DFT results

[r2SCAN+rVV10] (001)-oriented tetragonal SrTiO3 with a clean TiO2-terminated surface, etch step Br2(g) → Br (on 1 O) + Br (on 1 Ti) (Br2 breaking its Br-Br bond), 1.21 nm² cell: Br-Br distance at the transition state, a bond that the reaction breaks = 2.45 Å, lower bound on ν‡, the imaginary frequency at the saddle point = 18 cm^-1